orthorhombic TaPb₂YO₆ in Amm2, (010) surface, 6.2 Å thick by r2SCAN (remark: doubtful: it includes the strain energy of another functional's geometry) -> surface formation energy 0.6 J/m^2
YCI, Sc substituting for Y in a sheet, 1 in 8 by PET-OMat-S (machine-learned potential) -> substitution energy E_sub 0.5 eV
YNbO4 in P21, (100) surface, 5.2 Å film by r2SCAN -> electron affinity χ 4.0 eV
rhombohedral lanthanum cobaltate, Ni_Co defect, 1-in-8 replacement by PBEsol -> total spin moment per cell 8.232 μB, maximum spin magnetic moment on a single atom 1.050 μB
tetragonal ScYN₂ in P4/mmm, Sc_Y⁰ defect, 32-atom simulation cell by PW91 -> calculated gap between the highest occupied and lowest unoccupied levels 0.096 eV
titanium, (0001) thin film, thickness ~9 Å, Nb replacing the outermost Ti atoms by PBEsol -> calculated bandgap energy 0.0 eV
monoclinic V₃TaO₈ in C2/m by PBE -> average DOS within approximately ±0.4 eV of the Fermi level 0.525 states/eV per atom, spin polarization near the Fermi level 97.39 %, maximum spin magnetic moment on a single atom 1.360 μB
cubic ordered LiZnAs₀.₇₅P₀.₂₅ in P-43m by PBEsol -> mass density 4.569 g/cm³, mean nearest-neighbour (NN) spacing 2.501 Å, cell parameter a 5.829 Å, avg. distance from P to its 8 NNs 2.491 Å, avg. distance from As to its 8 NNs 2.535 Å